First-principles data

rev-vdW-DF2 gives CHCHC on the Al-terminated (100) surface of NiAl a nearest-neighbour C_ads–Al_surf distance of 1.94 Å, an internal C-C bond length of the adsorbate of 1.40 Å and an adsorbate C–H bond length of 1.10 Å. rev-vdW-DF2 gives CHNH₂ on the Al-terminated (101̄1) surface of Ni₂Al₃ a nearest-neighbour C_ads–Al_surf distance of 2.03 Å, a nearest-neighbour N_ads–Al_surf distance of 2.08 Å, an adsorbate C–H bond length of 1.10 Å, an adsorbate C–N bond length of 1.53 Å and an adsorbate N–H bond length of 1.03 Å. rev-vdW-DF2 predicts that CNH* on Al-terminated D0₂₃ (tI16) ZrAl₃(110) has a nearest-neighbour C_ads–Al_surf distance of 1.93 Å, a nearest-neighbour C_ads–Zr_surf distance of 2.34 Å, a nearest-neighbour N_ads–Al_surf distance of 1.92 Å, a nearest-neighbour N_ads–Zr_surf distance of 2.44 Å, an adsorbate C–N bond length of 1.38 Å and an adsorbate N–H bond length of 1.03 Å. rev-vdW-DF2 gives CHCHCCC* on Al/Cu-terminated η2-CuAl(001), Miller indices in the b < c < a setting a nearest-neighbour C_ads–Al_surf distance of 2.00 Å, a nearest-neighbour C_ads–Cu_surf distance of 2.17 Å, a longest C-C bond length in the adsorbate of 1.43 Å and an adsorbate C–H bond length of 1.10 Å.